r2SCAN run on SrPdGeN (space group P4/nmm) finished: average net Bader charge per Sr atom = 1.49 e, average net Bader charge per Pd atom = -0.43 e, average net Bader charge per Ge atom = 0.65 e, average net Bader charge per N atom = -1.71 e